DFT results

hexagonal close-packed Ru | PBEsol | lowest optical phonon at the zone centre (negative if imaginary) 196.0 cm⁻¹
K3InCl6 (Fm-3m, No. 225), at 4.5 GPa | LAK | computed band gap 5.40 eV
La2YAl3O9 (P-3m1, No. 164) | SevenNet-l3i5 (machine-learned potential) | lowest optical phonon at the zone centre (negative if imaginary) -162.1 cm⁻¹
Hf2TiMoN4 (P4mm, No. 99), at 3 GPa | LAK | density of states within about 0.2 eV of the Fermi level 0.457 states/eV per atom
wurtzite GaAs (P63mc, No. 186) | LDA | bulk modulus 73 GPa [experiment: GaAs (F-43m): bulk modulus 76 GPa (polycrystal, 298 K)]
rock-salt NbC | rSCAN | formation energy -0.72 eV/atom [experiment: formation enthalpy -138.1 kJ/mol, or -0.7157 eV/atom (cubic, 298 K)]
δ′-NbN (P63/mmc) | r2SCAN (remark: doubtful) | mean Fermi velocity 4.592 10⁵ m/s
MgCdZnS3 (P3m1, No. 156) | LDA | electron effective mass 0.23 m_e